When the (112̄0) face of cesium hexafluoroplatinate(IV) [No. 164] (9.3 Å thin film) is calculated with TM (remark: doubtful: it includes the strain energy of another functional's geometry), the specific surface energy is 0.36 J/m².
We ran DFT-LDA on the (100) face of ScZr₂Zn₅ [No. 139] (6.6 Å thin film) (remark: doubtful: it includes the strain energy of another functional's geometry) and found that its specific surface energy is 1.98 J/m².
When the (100) face of YNi₂Zn₄ [No. 139] (9.5 Å thin film) is calculated with PET-OMat-S (machine-learned potential), the specific surface energy is 1.18 J/m².
We ran HSE06 hybrid DFT on the (101̄0) face of PdAg₃ [No. 194] (9.8 Å thin film) (remark: doubtful: it includes the strain energy of another functional's geometry) and found that its specific surface energy is 0.89 J/m².
When the (010) face of RaN₂ [No. 15] (6.7 Å thin film) is calculated with PET-MAD-S 1.6 (machine-learned potential), the specific surface energy is 0.55 J/m².
When the (010) face of Nb₂W₂Mo [No. 42] (4.5 Å thin film) is calculated with DFT-LDA (remark: doubtful: it includes the strain energy of another functional's geometry), the specific surface energy is 3.22 J/m².
We ran DFT (PBEsol) on the (110) face of WPd₈ [No. 139] (11.6 Å thin film) and found that its specific surface energy is 1.79 J/m².
When the (101̄0) face of Ta₂VFe₃ [No. 194] (12.6 Å thin film) is calculated with PET-OMat-S (machine-learned potential), the specific surface energy is 2.86 J/m².
We ran DFT-LDA on the (100) face of SrMgSi [No. 62] (7.7 Å thin film) (remark: doubtful: it includes the strain energy of another functional's geometry) and found that its specific surface energy is 1.12 J/m².
We ran MACE-MPA-0 (machine-learned potential) on the (100) face of BaIn₂Ga₂ [No. 139] (7.1 Å thin film) and found that its specific surface energy is 0.49 J/m².
We ran r2SCAN meta-GGA on the (101) surface of Fe2Co2Pd [I4/mmm] (10.9 Å film) and found that its specific surface energy is 2.29 J/m².
We ran HSE12+SOC on the (101) face of indium bismuthide [No. 129] (3.5 Å thin film) (remark: doubtful: it includes the strain energy of another functional's geometry) and found that its specific surface energy is 0.32 J/m².
We ran MACE-MPA-0 (machine-learned potential) on the (100) face of UCoP₂ [No. 129] (7.3 Å thin film) and found that its specific surface energy is 1.47 J/m².
When the (111) face of ordered Ba₀.₅Sr₀.₅ [No. 227] (11.0 Å thin film) is calculated with DFT (PBEsol), the specific surface energy is 0.47 J/m².
When the (110) surface of TiNb2Mn3 [P4/mmm] (4.2 Å film) is calculated with AM05 (remark: doubtful: it includes the strain energy of another functional's geometry), the specific surface energy is 2.82 J/m².
We ran HSE06 hybrid DFT on the (100) face of CaRh₂GeP [No. 107] (8.0 Å thin film) (remark: doubtful: it includes the strain energy of another functional's geometry) and found that its specific surface energy is 1.37 J/m².
When the (112̄0) face of CeAgGe [No. 186] (9.0 Å thin film) is calculated with DFT (PBEsol), the specific surface energy is 1.30 J/m².
When the (112̄0) face of Zr₂Nb₂CN₃ [No. 160] (6.4 Å thin film) is calculated with r2SCAN meta-GGA, the specific surface energy is 2.76 J/m².
When the (100) face of KRh₂P₂ [No. 139] (3.9 Å thin film) is calculated with WC, the specific surface energy is 1.24 J/m².
When the (110) face of TaNi₄Al₅ [No. 123] (6.0 Å thin film) is calculated with r2SCAN+rVV10 (remark: doubtful: it includes the strain energy of another functional's geometry), the specific surface energy is 2.16 J/m².
We ran DFT (PBEsol) on the (112̄0) face of lead metastannate [No. 148] (10.9 Å thin film) and found that its specific surface energy is 0.70 J/m².
We ran r2SCAN meta-GGA on the (101) face of Ba₃Mg₂ [No. 123] (4.2 Å thin film) and found that its specific surface energy is 0.48 J/m².
We ran PET-OMat-S (machine-learned potential) on the (112̄0) face of HfTiN [No. 156] (15.5 Å thin film) and found that its specific surface energy is 2.07 J/m².
We ran HSE06 hybrid DFT on the (110) face of Ti₄MoCo₃ [No. 123] (8.5 Å thin film) (remark: doubtful: it includes the strain energy of another functional's geometry) and found that its specific surface energy is 2.06 J/m².
When the (112̄0) face of Ba₂Ag₂AsSb [No. 187] (4.7 Å thin film) is calculated with HISS (remark: doubtful: it includes the strain energy of another functional's geometry), the specific surface energy is 0.65 J/m².
We ran r2SCAN+D3(BJ)-ATM on the (100) face of CsTlCu₂Cl₄ [No. 23] (7.4 Å thin film) (remark: doubtful: it includes the strain energy of another functional's geometry) and found that its specific surface energy is 0.17 J/m².
We ran r2SCAN meta-GGA on the (101̄0) face of Sr₂RuGa₃ [No. 194] (5.0 Å thin film) and found that its specific surface energy is 0.69 J/m².
When the (001) face of Pd₈InGa₂ [No. 71] (18.2 Å thin film) is calculated with r2SCAN+SOC (remark: doubtful: it includes the strain energy of another functional's geometry), the specific surface energy is 1.52 J/m².
We ran r2SCAN+D3(BJ) on the (100) face of Ba₂YO₃F [No. 129] (10.8 Å thin film) and found that its specific surface energy is 0.83 J/m².
We ran r2SCAN meta-GGA on the (010) surface of Ga3NP2 [Imm2] (21.9 Å film) and found that its specific surface energy is 0.91 J/m².
We ran PET-OMat-S (machine-learned potential) on the (100) face of Mg₂ZnSSe₂ [No. 36] (12.3 Å thin film) and found that its specific surface energy is 0.43 J/m².
When the (010) surface of Ag2GeSTe2 [Cmc21] (7.3 Å film) is calculated with PET-OMAD-S (machine-learned potential), the specific surface energy is 0.14 J/m².